First-principles data

We ran PBEsol on the band of the rock of CH3 bonded to C (the 2nd highest in wavenumber of 3 such; 3 modes per cell) at the reacting site before the step O-H* + O-Hf(NEtMe)3* → (O)2Hf(NEtMe)2* + HNEtMe (earlier: Hf(NEtMe)4 binds at O-H and loses NEtMe as HNEtMe) on amorphous SiO2 with 4.1 OH per nm² (1.5 nm² cell) (remark: such values missed their lab check in r2SCAN+rVV10; one small patch, and a learned potential made the glass) and found that its mean harmonic wavenumber weighted by IR intensity is 871 cm⁻¹.
When an O atom (bonded to 3 In and 1 Ga; 3.91 Å from the defect) at an O vacancy holding one H (charge -1; as H on metal; the missing O was bonded to 3 In; nearest metals In at 1.6 Å, In at 2.1 Å, In at 2.2 Å, Ga at 2.9 Å and Ga at 3.5 Å) in a-InGaZnO$_4$ (cooling rate 3 K/ps) is calculated with HSE06 on r2SCAN geometries (remark: such values missed their lab check; a learned potential made the glass; metals trap two of the electrons, and in HSE06 such forms are almost never as stable as charge +1), the ¹⁷O quadrupole coupling C_Q (eQV_zz/h) is -1.95 MHz.
We ran r2SCAN+rVV10 on the reaction Si(nPr)Cl3 → SiC3H7Cl* + Cl* + Cl* (in which further bonds part too; Si(nPr)Cl3 = trichloro(propyl)silane) on bare (0001) face of ruthenium (1.01 nm² of surface per supercell) (remark: not checked against measurements; other bonds change too) and found that its energy change from isolated reactants to adsorbed products, surface annealed is -4.07 eV.
When a scandium–hydrogen defect pair (Sc$_{\mathrm{Ga}}$–H$_{\mathrm{i}}$) in hexagonal gallium mononitride (charge -1, Cs symmetry, local vibrational mode: the 3rd highest of 4) is calculated with r²SCAN, the harmonic frequency shift on replacing the defect's hydrogen with deuterium is -314.5 cm⁻¹ and the harmonic isotopic frequency ratio ω_H/ω$_D$ (D substituted for the H atom of the defect) is 1.356.
When the reaction O-[C4H12NSi]* + Hf(NEtMe)4 → O-Hf(NEtMe)3* + [C4H12NSi]NEtMe (Hf(NEtMe)4 = tetrakis(ethylmethylamido)hafnium) at a full inhibitor layer of bis(dimethylamino)dimethylsilane (bound by SiMe2(NMe2)2 + H* → SiC4H12N* + C2H7N; 1.7 per nm²), less one molecule per cell, on amorphous HfO$_2$ with 6.7 OH/nm² (1.19 nm² of surface per supercell) is calculated with ωB97M-V//r2SCAN+rVV10 (remark: not checked against measurements; crowded by its periodic images; from a constrained structure, not a true saddle; one patch of a glass that a learned potential made), the activation barrier relative to the adsorbed state is 1.27 eV.
We ran RPBE//r2SCAN+rVV10 on the reaction H* + H* → H2(g) (recombinative desorption; both atoms leave one Ge atom) with both atoms from the first of two neighbouring top atoms that aren't dimerised (GeH-H and GeH-H) on H-covered Si(001)-2×1 (2.36 nm² cell) (remark: r2SCAN+rVV10 missed its lab check on barriers) and found that its activation barrier is 1.59 eV and its reverse barrier from the adsorbed products is 0.66 eV.
When thermal ALD of Mo on Mo(110) from Mo(PF3)6, then O3 (doses: 10 Pa for 2 s then 100 Pa for 10 s, with 5 s purges) is calculated with a mean-field microkinetic model on RPBE//rev-vdW-DF2 (worse than guessing on published processes) (remark: this model missed its lab check; saturation is unsure, as dense layers rebuild the surface; no growth of Mo, with solid Mo4O11 favoured; that may be false, as this functional puts deposition too far uphill), the net areal density of Mo atoms added per cycle at 100 °C is 0.00 atoms/nm², the net areal density of Mo atoms added per cycle at 200 °C is 0.00 atoms/nm², the net areal density of Mo atoms added per cycle at 300 °C is 0.00 atoms/nm² and the net areal density of Mo atoms added per cycle at 400 °C is 0.00 atoms/nm².